a-InGaO (In:Ga = 1:1), metal with a share of the trapped electrons at an O vacancy holding one H (charge -1; with two electrons trapped on metals) by r2SCAN ΔSCF (remark: not checked against measurements; a learned potential made the glass; without the cell's charged background, about 0.2 eV higher per unit of positive charge; some sites may ionize in a larger cell; some sites aren't minima in HSE06; some sites include a lasting rearrangement of the glass; most sites are probably less stable than at charge +1) => In 3d CLS (min. of 36 In sites, site BE minus average In BE in the defect-free film) -1.08 eV, maximum ΔEB(In 3d) over 36 In-occupied sites, referenced to the mean for In in the defect-free film 0.20 eV, In 3d BE shift vs. the defect-free film's In mean (average of the 3 sites with 2 O as bonded neighbors) -0.66 eV, In 3d BE shift vs. the defect-free film's In mean (average of the 9 sites with 3 O as bonded neighbors) -0.29 eV, In 3d BE shift vs. the defect-free film's In mean (average of the 13 sites with 4 O as bonded neighbors) -0.52 eV, In 3d BE shift vs. the defect-free film's In mean (average of the 8 sites with 5 O as bonded neighbors) -0.52 eV
a-InGaZnO (In:Ga:Zn = 3:1:2), metal with a share of the trapped electrons at an O vacancy (charge 0) by HSE06 ΔSCF on r2SCAN geometries (remark: not checked against measurements; a learned potential made the glass; some sites may ionize in a larger cell; some sites include a lasting rearrangement of the glass) => ΔEB(In 3d) relative to the In average in the defect-free film (mean of 31 sites where the atom is In) -0.41 eV, In 3d CLS (min. of 31 In sites, site BE minus average In BE in the defect-free film) -0.86 eV, maximum ΔEB(In 3d) over 31 In-occupied sites, referenced to the mean for In in the defect-free film 0.02 eV, In 3d binding energy shift scatter (1σ, 31 sites where the selected atom is In) 0.24 eV, In 3d BE shift vs. the defect-free film's In mean (average of the 6 sites with 3 O as bonded neighbors) -0.46 eV, In 3d BE shift vs. the defect-free film's In mean (average of the 14 sites with 4 O as bonded neighbors) -0.42 eV
a-InGaZnO (In:Ga:Zn = 4:2:3), In atom (with a share of the trapped electrons; neighbours O at 2.15, 2.16 and 2.20 Å; nearest metal In at 2.88 Å; 2.01 Å from the defect) at an O vacancy with one H 2.8 Å away (charge -1; as H on metal; the missing O was bonded to 3 In; the metals nearest to the vacant site are In at 1.9 Å, In at 2.0 Å, In at 2.5 Å, In at 3.1 Å and In at 3.2 Å) by r2SCAN ΔSCF (remark: not checked against measurements; a learned potential made the glass; metals trap two of the electrons, and in HSE06 such forms are almost never as stable as charge +1; without the cell's charged background, about 0.2 eV higher per unit of positive charge) => In 3d core-level shift (CLS) from the mean In binding energy in the pristine film -0.28 eV
amorphous In-Ga-Zn oxide (In:Ga:Zn = 2:3:1), In atom (neighbours O at 2.01, 2.05, 2.05 and 2.14 Å; nearest metal Ga at 3.25 Å; 2.36 Å from the defect) at an O vacancy (charge +2; the missing O was bonded to 3 In; nearest metals In at 2.2 Å, In at 2.4 Å, In at 2.7 Å, Ga at 2.8 Å and Zn at 3.3 Å) by LAK ΔSCF on r2SCAN geometries (remark: not checked against measurements; a learned potential made the glass; without the cell's charged background, about 0.2 eV higher per unit of positive charge) => In 3d core-level shift (CLS) from the mean In binding energy in the pristine film 0.23 eV
a-InZnO (In:Zn = 1:2), In atom (with a share of the trapped electrons; neighbours O at 2.08, 2.14 and 2.24 Å; nearest metal Zn at 2.46 Å; 3.08 Å from the defect) at an O vacancy holding one H (charge -1; as H on metal; the missing O was bonded to 3 Zn; nearest metals Zn at 1.7 Å, Zn at 1.7 Å, Zn at 2.8 Å, Zn at 3.1 Å and In at 3.1 Å) by LAK ΔSCF on r2SCAN geometries (remark: not checked against measurements; a learned potential made the glass; it may ionize in a larger cell; metals trap two of the electrons, and in HSE06 such forms are almost never as stable as charge +1; includes a lasting rearrangement of the glass; without the cell's charged background, about 0.2 eV higher per unit of positive charge) => In 3d core-level shift (CLS) from the mean In binding energy in the pristine film -0.69 eV
amorphous HfO2 on amorphous In3GaZn2O8, In atom (bonded to 4 O at 2.06 to 2.35 Å and 1 In at 2.82 Å; 2.0 Å from the defect's centre; 3.8 Å into the amorphous In3GaZn2O8 from the interface) at an O vacancy (charge 0; 4.0 Å into the amorphous In3GaZn2O8 from the interface) in a stack by PBEsol ΔSCF on HSE06 geometries (remark: atoms' shifts narrowly missed their lab check; one small model of the interface; includes a wider rearrangement of the stack; atoms move off their sites; the defect has rebonded away from its first site) => core-level shift (CLS) of In 3d from its mean binding energy inside the pristine (defect-free) amorphous In3GaZn2O8 -0.05 eV, In 3d initial-state shift with respect to the average binding energy in the interior of the amorphous In3GaZn2O8 without the defect 0.36 eV, total minus initial-state In 3d BE shift, both measured from the mean line inside the amorphous In3GaZn2O8 with the defect absent -0.41 eV
a-InGaZnO (In:Ga:Zn = 1:2:1), nearest metal to an H on metal at interstitial H (charge -1) by LAK ΔSCF on r2SCAN geometries (remark: not checked against measurements; a learned potential made the glass; without the cell's charged background, about 0.2 eV higher per unit of positive charge; some sites include a lasting rearrangement of the glass; most sites probably have a lower form) => ΔEB(In 3d) relative to the In average in the defect-free film (mean of 4 sites where the atom is In) 0.04 eV, In 3d CLS (min. of 4 In sites, site BE minus average In BE in the defect-free film) -0.26 eV, maximum ΔEB(In 3d) over 4 In-occupied sites, referenced to the mean for In in the defect-free film 0.40 eV
a-InZnO (In:Zn = 1:1), In atom (with a share of the trapped electrons; neighbours O at 2.13, 2.14, 2.19 and 2.33 Å; nearest metal In at 2.92 Å; 2.01 Å from the defect) at an O vacancy (charge 0; the missing O was bonded to 4 In; nearest metals In at 1.4 Å, In at 2.0 Å, In at 2.4 Å, In at 2.5 Å and Zn at 3.3 Å) by HSE06 ΔSCF on r2SCAN geometries (remark: not checked against measurements; a learned potential made the glass) => In 3d core-level shift (CLS) from the mean In binding energy in the pristine film 0.04 eV